Formula	System	Functional	Remark	Result
Cu2O(100) with 5.6 bridging OH per nm² (a model of copper's native oxide)	reaction O-[C6H11]* + HfCl4 → O-HfCl3* + [C6H11]Cl at a full inhibitor layer of 3-hexyne (bound by hexyne + H* → C6H11*; 2.8 per nm²), less one molecule per cell,, 1.43 nm² cell, gas at 10 Pa	transition-state theory on r2SCAN+rVV10	not checked against measurements; a higher saddle may lie on the way; a surface atom is drawn up, over an unknown barrier; an unconfirmed saddle; other bonds change too; with estimated vibrations	log10 of the net rate per site in s⁻¹, ignoring competing reactions (150 °C) -30.5; log10 of the net rate per site in s⁻¹, ignoring competing reactions (250 °C) -22.3; log10 of the net rate per site in s⁻¹, ignoring competing reactions (350 °C) -18.0
one Ni atom on free-standing pristine monolayer 1T-TiS2	where it lands	r2SCAN+rVV10	this method missed its lab check	distance from the sheet's mid-plane 1.79 Å
monoclinic (P21/c) ZrO2 with In on 6.25% of the cation sites and Nb on 6.25% of the cation sites	stress-free, one quasi-random Zr28In2Nb2O64 cell	r2SCAN+rVV10	-	effective coordination number of O 3.4; mean bond length of O 2.136 Å
the gas-phase ion-pair formation e⁻ + RuFCl → RuF⁺ + Cl⁻ + e⁻	-	r2SCAN-D4//ωB97X-D3(BJ)	not checked against measurements	thermochemical threshold energy at 0 K 9.09 eV